DFT results

Calculations on a (100) film of MoRu2Ni (about 8 Å thick ({11-20} on the underlying hexagonal axes)) with HSE06 hybrid DFT yield a density of states within about 0.2 eV of the Fermi energy of 0.731 states/eV per atom. With HSE06 hybrid DFT, we obtain for CrRu5(010) in Cm (4.0 Å slab) a density of states within about 0.2 eV of the Fermi energy of 0.735 states/eV per atom. Calculations on Pt3AuSb8(0001) in R-3 (7.5 Å slab) with r2SCAN+SOC yield a density of states within about 0.2 eV of the Fermi energy of 0.661 states/eV per atom. Calculations on a (100) film of ordered Hf0.5Zr0.5TaSi (~8 Å thick, outermost Ta replaced by Mo) with vdW-DF-cx yield a density of states within about 0.2 eV of the Fermi energy of 1.082 states/eV per atom and a largest local spin magnetic moment μ_spin of 0.003 Bohr magnetons. Calculations on Ni6Cu3Sn2Sb(10-10) in P-3m1 (10.8 Å slab) with optPBE-vdW yield a density of states within about 0.2 eV of the Fermi energy of 0.634 states/eV per atom. Calculations on Sc6SiS5(010) in C2/m (16.5 Å slab) with GGA-PBEsol yield a density of states within about 0.2 eV of the Fermi energy of 0.490 states/eV per atom. With r2SCAN+SOC, we obtain for BaIrPtGa2(100) in P4/nmm (6.6 Å slab) (remark: doubtful) a density of states within about 0.2 eV of the Fermi energy of 0.488 states/eV per atom. With r2SCAN meta-GGA, we obtain for ordered Mg0.75Zn0.25Ga(100) in Immm (7.5 Å slab) (remark: doubtful) a density of states within about 0.2 eV of the Fermi energy of 0.348 states/eV per atom. Calculations on CaLa(110) in P4/nmm (7.9 Å slab) with WC yield a density of states within about 0.2 eV of the Fermi energy of 1.488 states/eV per atom. Calculations on a (110) film of PtPdCu2 (~8 Å thick, outermost Cu replaced by Ag) with HSE06 hybrid DFT yield a density of states within about 0.2 eV of the Fermi energy of 0.543 states/eV per atom. Calculations on TlFeSe2(100) in C2/m (10.3 Å slab) with GGA-PBEsol (remark: not the ground state; doubtful) yield a density of states within about 0.2 eV of the Fermi energy of 0.693 states/eV per atom. With GGA-PBEsol, we obtain for VGe(001) in P213 (9.6 Å slab) a density of states within about 0.2 eV of the Fermi energy of 0.603 states/eV per atom. Calculations on TaNb2Ru5(100) in Pbam (13.5 Å slab) with BEEF-vdW yield a density of states within about 0.2 eV of the Fermi energy of 0.723 states/eV per atom. Calculations on TmZnSn2 in P4/nmm with HSE06 hybrid DFT yield a density of states within about 0.2 eV of the Fermi energy of 0.422 states/eV per atom, a spin polarisation in the vicinity of the Fermi level of -11.60 % and a largest local spin magnetic moment μ_spin of 1.136 Bohr magnetons. With DFT-LDA, we obtain for CaIr2Zn4 in I4/mmm a density of states within about 0.2 eV of the Fermi energy of 0.490 states/eV per atom. Calculations on the (001) surface of NiZnAs in P4/nmm (16.6 Å film) with r2SCAN meta-GGA yield a density of states within about 0.2 eV of the Fermi energy of 0.521 states/eV per atom. With DFT-LDA, we obtain for HfZrRuCo in F-43m a density of states within about 0.2 eV of the Fermi energy of 0.812 states/eV per atom, an average Fermi velocity of 3.377 10⁵ m/s, a spin polarisation in the vicinity of the Fermi level of 6.13 % and a largest local spin magnetic moment μ_spin of 0.621 Bohr magnetons. With HSE06 hybrid DFT, we obtain for the (010) surface of ZrTi5C6 in C2/m (9.3 Å film) a density of states within about 0.2 eV of the Fermi energy of 0.189 states/eV per atom. Calculations on EuNiGe3(100) in I4mm (4.3 Å slab) with GGA-PBEsol (remark: doubtful) yield a density of states within about 0.2 eV of the Fermi energy of 1.276 states/eV per atom. With r2SCAN meta-GGA, we obtain for ordered In0.5Ga0.5P0.5Sb0.5 in P3m1 a density of states within about 0.2 eV of the Fermi energy of 0.111 states/eV per atom. With HSE03, we obtain for Ag9Cu in P4/mmm a density of states within about 0.2 eV of the Fermi energy of 0.245 states/eV per atom. Calculations on Y2CoAl4Ge2(101) in I4/mmm (8.0 Å slab) with DFT-LDA yield a density of states within about 0.2 eV of the Fermi energy of 0.631 states/eV per atom. Calculations on the (100) surface of MgCo2B2 in I4/mmm (5.1 Å film) with GGA-PBEsol yield a density of states within about 0.2 eV of the Fermi energy of 0.503 states/eV per atom. Calculations on Co2Hf3Ge4 in C2/m with DFT-LDA yield a density of states within about 0.2 eV of the Fermi energy of 0.597 states/eV per atom. Calculations on RhPt3(110) in P4/mmm (5.8 Å slab) with DFT-LDA yield a density of states within about 0.2 eV of the Fermi energy of 1.919 states/eV per atom. Calculations on a (101) film of Ca3La4 (about 11 Å thick ({771} on the underlying cubic axes), with Sr for the outermost Ca) with r2SCAN meta-GGA yield a density of states within about 0.2 eV of the Fermi energy of 1.319 states/eV per atom. Calculations on a (001) film of ZrAg4 (t_film ≈ 14 Å, surface ∥ parent {110}_cubic) with r2SCAN meta-GGA yield a density of states within about 0.2 eV of the Fermi energy of 0.438 states/eV per atom. With r2SCAN meta-GGA, we obtain for the (11-20) surface of ZrTa2NbN4 in P-6m2 (6.0 Å film) a density of states within about 0.2 eV of the Fermi energy of 0.513 states/eV per atom. With GGA-PBEsol, we obtain for Ag3Al in P-6m2 a density of states within about 0.2 eV of the Fermi energy of 0.194 states/eV per atom. Calculations on the (100) surface of Ni7GaAs2 in I4/mmm (3.6 Å film) with GGA-PBEsol (remark: doubtful: the cells may differ in a second way, such as a distortion that only some of them made, so their differences needn't come from the stated change) yield a density of states within about 0.2 eV of the Fermi energy of 1.014 states/eV per atom. Calculations on the (110) surface of CaYAgAl in F-43m (7.7 Å film) with GGA-PBEsol yield a density of states within about 0.2 eV of the Fermi energy of 0.829 states/eV per atom. Calculations on TiIr3 in P63/mmc with SG4 yield a density of states within about 0.2 eV of the Fermi energy of 0.895 states/eV per atom.